DFT results

## Cl at the coincidence interface of Ru(0001) with O-terminated α-quartz SiO2(0001), most stable interstitial site, one solute atom per 0.82 nm², matched at 13:4 surface cells, rotated by 13.9°, SiO2 strained by -0.9% and -0.9%
DFT (r2SCAN) results
remark: not checked against measurements; an idealized interface, with no sites tried inside the SiO2; may depend strongly on the coverage; an atom of the other material was displaced
segregation energy relative to a substitutional site in bulk Ru (negative = favorable segregation): -3.91 eV

## Ge solute at the (112̄1)[11̄00] symmetrical tilt grain boundary in hcp Ru, solute concentration at the boundary of 1 atom/0.84 nm²
DFT-PBEsol results
remark: the same calculation in r2SCAN missed its lab check
lowest segregation energy, referenced to a substitutional site in bulk Ru (negative values favour segregation): -0.73 eV

## molybdenum segregated at the Ru(0001)∥TiN(001) coincidence interface, substitution at the most compressed Ru site, coverage one solute per 1.01 nm², 16 and 11 surface cells matched, relative rotation 4.3°, TiN strained 3.1% and -0.2%
DFT (r2SCAN) results
remark: not checked against measurements; an idealized interface, with no sites tried inside the TiN
segregation energy relative to a substitutional site in bulk Ru (negative = favorable segregation): -0.11 eV

## V at the coincidence interface between Ru(0001) and β-Si₃N₄(0001), A = 1.58 nm² per solute, coincidence lattice of 25:3 surface meshes, azimuthal rotation 30°, Si₃N₄ strained by 2.6% and 2.6%
DFT-PBEsol results
remark: not checked against measurements; an idealized interface, with no sites tried inside the Si3N4
lowest segregation energy, referenced to a substitutional site in bulk Ru (negative values favour segregation): -0.61 eV

## Nb at the coincidence interface of Ru(0001) with bcc Ta(110), interfacial solute density of one atom per 0.76 nm², 6:5 surface cells in coincidence at 19.5°, tantalum layer strained by 0.2% and -1.8%
DFT-PBEsol results
remark: not checked against measurements; an idealized interface, with no sites tried inside the Ta
lowest segregation energy, referenced to a substitutional site in bulk Ru (negative values favour segregation): -0.19 eV

## Ni at the coincidence interface of Ru(0001) with Si-terminated 3C-SiC(111), one solute atom per 0.76 nm², matched at 4:3 surface cells, rotated by 30°, SiC strained by 1.4% and 1.4%
DFT-PBEsol results
remark: not checked against measurements; an idealized interface, with no sites tried inside the SiC
lowest segregation energy, referenced to a substitutional site in bulk Ru (negative values favour segregation): -0.60 eV